Task: estimate the PBEsol on HSE06 bands with spin–orbit coupling result for orthorhombic B2NP (#31) (+5.4% shear strain between [100] and [010]).
Answer: electron mobility at 300 K (mean over directions) 131.2 cm²/(V s) and hole mobility at 300 K (mean over directions) 545.4 cm²/(V s)

When unstrained InSe (hexagonal) is measured, the electron mobility is 900 cm²/(V s). When unstrained InSe (phase not stated) is measured, the hole mobility is 5 cm²/(V s).
Task: estimate the PBEsol on HSE06 bands with spin–orbit coupling result for monoclinic InSe (C2/m) (+1.12% shear strain between [010] and [100]).
Answer: electron mobility at 300 K (mean over directions) 182.7 cm²/(V s) and hole mobility at 300 K (mean over directions) 141.1 cm²/(V s)

Task: estimate the PBEsol on HSE06 bands with spin–orbit coupling result for rhombohedral Al4C3 (#166) (-1.5% uniaxial strain along [1-100]).
Answer: electron mobility at 300 K (mean over directions) 252.4 cm²/(V s), electron mobility at 300 K (along the stress) 177.8 cm²/(V s), electron mobility at 300 K (across the stress, on average) 289.7 cm²/(V s), hole mobility at 300 K (mean over directions) 55.87 cm²/(V s), hole mobility at 300 K (along the stress) 123.1 cm²/(V s) and hole mobility at 300 K (across the stress, on average) 22.26 cm²/(V s)

Task: estimate the PBEsol on HSE06 bands with spin–orbit coupling result for tetragonal GaBP2 (#115) (-1.6% uniaxial strain along [100]).
Answer: electron mobility at 300 K (mean over directions) 1362 cm²/(V s) and electron mobility at 300 K (across the stress, on average) 1505 cm²/(V s)